[r2SCAN+rVV10] Te2O3F2 in P-1, no. 2, (01-1) slab, O termination above TeF: Δz of surface O (positive away from the slab center) = 0.01 Å